Task: estimate the r2SCAN meta-GGA result for ZrNbGe (P4/nmm).
Answer: theoretical density 7.615 g/cm³, nearest-neighbor distance averaged over all atoms 2.770 Å, a-axis lattice constant 3.847 Å, unit cell dimension c 7.566 Å and mean distance between the niobium site and the 8 closest atoms 2.743 Å

Task: estimate the r2SCAN meta-GGA result for Pb4SnSeTe4 (I4/mmm).
Answer: theoretical density 7.615 g/cm³, nearest-neighbor distance averaged over all atoms 3.156 Å, a-axis lattice constant 4.565 Å, unit cell dimension c 32.16 Å and mean distance between the tin site and the 6 closest atoms 3.203 Å

Task: estimate the r2SCAN meta-GGA result for Cu4Se3 (I4_1/amd).
Answer: theoretical density 5.213 g/cm³, nearest-neighbor distance averaged over all atoms 2.305 Å, a-axis lattice constant 7.114 Å, unit cell dimension c 12.36 Å and mean distance between the selenium site and the 4 closest atoms 2.358 Å

Q: What does DFT (PBEsol) give for TaCrIr6 (P4/mmm)?
A: The theoretical density is 20.38 g/cm³, the nearest-neighbor distance averaged over all atoms is 2.679 Å, the a-axis lattice constant is 5.434 Å, the unit cell dimension c is 3.826 Å and the mean distance between the tantalum site and the 12 closest atoms is 2.734 Å.

Task: estimate the r2SCAN meta-GGA result for ZnGeSi2N4 (I-4).
Answer: theoretical density 4.620 g/cm³, nearest-neighbor distance averaged over all atoms 1.858 Å, a-axis lattice constant 4.708 Å, unit cell dimension c 8.115 Å and mean distance between the zinc site and the 4 closest atoms 2.139 Å

Task: estimate the r2SCAN meta-GGA result for PbMn2STe2 (Imm2) (remark: not the ground state).
Answer: theoretical density 5.113 g/cm³, nearest-neighbor distance averaged over all atoms 2.668 Å, a-axis lattice constant 4.350 Å, length of lattice vector b 4.709 Å, unit cell dimension c 19.17 Å and mean distance between the manganese site and the 4 closest atoms 2.685 Å

Q: What does HSE06 hybrid DFT give for Li6PO5Br (F-43m) (+0.5% biaxial strain in the (001) plane)?
A: The theoretical density is 2.709 g/cm³, the nearest-neighbor distance averaged over all atoms is 1.856 Å, the smallest first-neighbour distance of lithium is 1.926 Å, the longest Li–X distance (X = first-shell neighbor) is 1.968 Å and the strain along the (001) plane normal is -0.368 %.

Task: estimate the r²SCAN+D3(BJ) result for NbSSe (P3m1).
Answer: theoretical density 5.458 g/cm³, nearest-neighbor distance averaged over all atoms 2.526 Å, a-axis lattice constant 3.392 Å, unit cell dimension c 18.68 Å and mean distance between the niobium site and the 6 closest atoms 2.534 Å

Task: estimate the r2SCAN meta-GGA result for Ge5SSe3Te (R3m) (R3m order with 21% unlike pairs).
Answer: theoretical density 5.276 g/cm³, nearest-neighbor distance averaged over all atoms 2.642 Å, a-axis lattice constant 3.947 Å and unit cell dimension c 106.3 Å

Q: What does r2SCAN meta-GGA give for Sc4CSeS2 (Imma) (Imma order with 62% unlike pairs)?
A: The theoretical density is 4.031 g/cm³, the nearest-neighbor distance averaged over all atoms is 2.461 Å, the a-axis lattice constant is 7.202 Å, the length of lattice vector b is 10.38 Å and the unit cell dimension c is 7.385 Å.

Q: What does r2SCAN meta-GGA give for ordered Sn0.2Ge0.8S (Immm)?
A: The theoretical density is 4.582 g/cm³, the nearest-neighbor distance averaged over all atoms is 2.664 Å, the a-axis lattice constant is 3.860 Å, the length of lattice vector b is 5.489 Å, the unit cell dimension c is 19.48 Å and the mean distance between the sulfur site and the 6 closest atoms is 2.744 Å.

Task: estimate the r2SCAN meta-GGA result for Ru3CuAl4 (Pmmm).
Answer: theoretical density 7.485 g/cm³, nearest-neighbor distance averaged over all atoms 2.519 Å, a-axis lattice constant 3.056 Å, length of lattice vector b 4.131 Å, unit cell dimension c 8.341 Å and mean distance between the ruthenium site and the 14 closest atoms 2.752 Å